Calculated properties

Al on Sn's site in free-standing monolayer SnSe (puckered) was studied in rev-vdW-DF2 (remark: the same atoms are lower as another defect; such values missed their lab check), where its transition level above valence band (0/-1) equals 0.85 eV, its transition level below conduction band (0/-1) equals 0.16 eV and its transition level relative to the vacuum level (0/-1) equals -3.68 eV.
fcc Au with Pb in place of Au at its Σ7 (321)[-111] symmetric tilt grain boundary (GB coverage of one Pb atom per 0.32 nm², uniaxial strain along the GB normal at 0 K with no lateral strain, 44-site bicrystal supercell, shortest dimension 5.1 Å, 12 Å between GBs, zero strain at the solute-free bicrystal length, positive in tension) was studied in r²SCAN, where its normal stress (at 0% strain) equals -3.9 GPa, its normal stress (at 3% strain) equals 1.3 GPa, its normal stress (at 6% strain) equals 4.7 GPa, its normal stress (at 9% strain) equals 7.0 GPa, its normal stress (at 9.75% strain) equals 7.0 GPa and its normal stress (at 10.5% strain) equals 6.6 GPa.
Within DLPNO-CCSD(T)/CBS//B3LYP-D4 plus ωB97M-V/SMD solvation, the aqueous cleavage of the Si-O bond of Si(OH)2F-OH by acid hydrolysis with H3O⁺ (3 further explicit waters, etchant at 1 mol/L, associative path) (remark: this method missed its lab check; in ωB97M-V/SMD it lies below a neighboring minimum, so is no barrier from that side; probably too high, as the hydronium must stay beside the bond) is found to have a Gibbs energy of the first transition state relative to the separated reactants (Si-O forms, 25 °C) of 66.0 kJ/mol, a Gibbs energy of the second transition state relative to the separated reactants (H transfer, 25 °C) of 64.1 kJ/mol and a Gibbs energy of the third transition state relative to the separated reactants (H transfer, 25 °C) of 65.8 kJ/mol.
One impact of a neutral 25 eV Cl atom on clean TiN(100) surface (perpendicular impact aimed 1.08 Å off the topmost N and 1.12 Å off Ti 0.2 Å under the top, slab held at 0 K, depths counted downward from the highest host atom, negative above it) was studied in r2SCAN molecular dynamics (remark: the total energy wasn't well conserved; one trajectory, not a mean), where its kinetic energy of the slab (at 0.7 fs) equals 0.00 eV, its kinetic energy of the slab (at 5.8 fs) equals 0.05 eV, its kinetic energy of the slab (at 10.9 fs) equals 0.23 eV, its kinetic energy of the slab (at 16.3 fs) equals 0.88 eV, its kinetic energy of the slab (at 21 fs) equals 3.27 eV and its kinetic energy of the slab (at 24.9 fs) equals 8.50 eV.
Within r²SCAN, an O atom (bonded to 3 In and 1 Ga at 1.91 to 2.63 Å) in amorphous indium gallium oxide with an atomic In:Ga ratio of 2:1 (melt-quench model no. 8, without defects) (remark: such values missed their lab check; a learned potential made the glass) is found to have a quadrupole coupling C_Q of ¹⁷O of 3.57 MHz and a field-gradient asymmetry η of 0.54.
Within r2SCAN+rVV10, H on Sb's site in Al2SbAs in P-4m2 (an ordered alloy) is found to have a Bader charge of the H atom (defect charge +2) of -0.80 e and a Bader charge of the H atom (defect charge 0) of -0.82 e.
Within r2SCAN+rVV10, the reaction Al(CH3)3(g) → Al(CH3)2* + CH3* (dissociative adsorption; Al(CH3)2 goes to the Sb atom and CH3 to the Ga atom) at two bonded surface atoms (bare Ga and bare Sb) on bare GaSb(110) (lateral cell area of 1.58 nm²) is found to have a zero-point correction to the activation barrier (from the adsorbed state) of 0.00 eV, a zero-point correction to the transition-state energy (relative to the separated reactants) of 0.06 eV, a zero-point correction to the adsorption energy before reaction of 0.06 eV and a zero-point correction to the reaction energy (from the separated reactants to the product) of 0.06 eV.
Within LAK on r2SCAN geometries, an O atom (bonded to 2 Ga and 1 Zn; 2.79 Å from the defect) at interstitial H (charge -1; as a hydroxyl; nearest metals Ga at 2.5 Å, Zn at 2.5 Å, Zn at 2.5 Å, Ga at 3.0 Å and Ga at 3.0 Å) in amorphous gallium zinc oxide with an atomic Ga:Zn ratio of 2:1 (remark: such values missed their lab check; a learned potential made the glass; metals trap two of the electrons; includes a lasting rearrangement of the glass) is found to have a quadrupole coupling C_Q of ¹⁷O of 5.05 MHz.
the gas-phase oxidative addition Mo(CO)5 + H2S → MoH(SH)(CO)5 was studied in CCSD(T)//ωB97X-D3(BJ) (remark: the same calculation in ωB97M-V missed its lab check on transition metals' reaction enthalpies; the path may end in a higher isomer of the product), where its reaction enthalpy at 298 K equals -48.9 kJ/mol.
Within r2SCAN+rVV10, a polar Pca2_1 Hf<sub>0.5</sub>Zr<sub>0.5</sub>O<sub>2</sub>(001) slab between the O faces of two RuO<sub>2</sub>(100) electrodes shorted together (8 cation planes thick, ordered alloy, rutile RuO2 strained to fit the film, abrupt single-domain model, polarization counted from cubic fluorite, with 1/2 O removed for each outermost cation at its top interface, polarized away from the top interface, planes counted from the interface that the polarization points away from) (remark: not checked against measurements) is found to have a density of states at the Fermi level in cation plane 7 of 0.0023 per eV per cation and a density of states at the Fermi level in cation plane 8 of 0.045 per eV per cation.
Within HSE, oxygen interstitial near the heterointerface of an amorphous Al<sub>2</sub>O<sub>3</sub> film on amorphous In<sub>3</sub>GaZn<sub>2</sub>O<sub>8</sub> (a-In<sub>3</sub>GaZn<sub>2</sub>O<sub>8</sub>, 6.2 Å from interface 2, neighbours 1 In + 2 O at q = +2, 2 In + 1 Zn at q = -2) (remark: one site in one model; the defect moves or rebonds away from this site; not converged with the cell's size; its depth differs with its charge; this method missed its lab check) is found to have an effective correlation energy U (charge -1) of -0.63 eV.
Ti<sub>Hf</sub>–Si<sub>Hf</sub> in zircon-type hafnium(IV) silicate (charge state -1, total spin 1/2, point group approx. Cs) was studied in PBEsol on HSE06 geometries, where its net spin on all the Hf atoms equals 0.01 electrons, its net spin on all the O atoms equals 0.09 electrons, its net spin on all the Si atoms equals 0.01 electrons and its net spin on all the Ti atoms equals 0.89 electrons.